gaseous IrO2F, name: fluorodioxoiridium | binary-encounter-Bethe (BEB) theory on G0W0 levels//ωB97X-D3(BJ) (remark: not checked against measurements) | rate coefficient for ionization by electron impact (Maxwell–Boltzmann distribution, k_BT_e = 2 eV) 9.1e-17 m³/s | rate coefficient for ionization by electron impact (Maxwell–Boltzmann distribution, k_BT_e = 3 eV) 9.6e-16 m³/s | rate coefficient for ionization by electron impact (Maxwell–Boltzmann distribution, k_BT_e = 5 eV) 7.9e-15 m³/s | rate coefficient for ionization by electron impact (Maxwell–Boltzmann distribution, k_BT_e = 10 eV) 4.9e-14 m³/s
H-terminated Si(111) (one H per surface Si) after addition of 3.5 HF per nm², recoil ejection of H from the surface, 1.15 nm² slab at 0 K, outermost H launched along the outward normal, 1 bond to substrate Si | r2SCAN molecular dynamics (remark: this method missed its lab check on differences between elements' cohesive energies; from the kinematics of one elastic head-on hit from behind, so not a sputtering threshold) | min. He ion impact energy for threshold recoil 6.83 eV | min. Ne ion impact energy for threshold recoil 24.2 eV | min. Ar ion impact energy for threshold recoil 45.8 eV | min. Kr ion impact energy for threshold recoil 93.5 eV | min. Xe ion impact energy for threshold recoil 145 eV | minimum incident electron energy to transfer the threshold recoil energy 2.02 keV
CH₂C adsorbed on N-precovered Ir(111) with 3.9 N atoms per nm², surface cell area 1.03 nm² | r2SCAN+rVV10//rev-vdW-DF2 (remark: the same calculation in rev-vdW-DF2 missed its lab check on clean surfaces) | formation energy referenced to gas-phase CH₄ and H₂ 1.85 eV | change in adsorption energy relative to the clean surface (positive = weaker binding) 0.43 eV
the reaction SiH3CH3* → CH3* + SiH3* on Co/Si-terminated CoSi(100) precovered with 6.8 CH3 per nm², 1.17 nm² cell | optB88-vdW//rev-vdW-DF2 (remark: the same calculation in rev-vdW-DF2 missed its lab check on clean surfaces' barriers; the layer rearranges into a higher form than its reference, and a lower one may exist; the clean surface was searched harder than the layer; the clean surface's value is doubtful) | change in transition-state energy from the clean surface, with both energies relative to the gas 1.22 eV